Computed values

Compound; Case; Functional; Remark; Kinetic energy of the substrate at t = 124.9 fs [eV]; Kinetic energy of the substrate at t = 167.4 fs [eV]
Br-terminated Si(100)-(2×1) (one Br per dimer atom); one impact of a neutral 50 eV Ar atom, incident at 75° from the normal, on a line that passes 1.68 Å from Br 2.1 Å above the top and 0.29 Å from Br 2.1 Å above the top, slab at 0 K, depths below the host's highest atom, negative above it; r2SCAN molecular dynamics; one trajectory, not a mean; 1.45; 1.02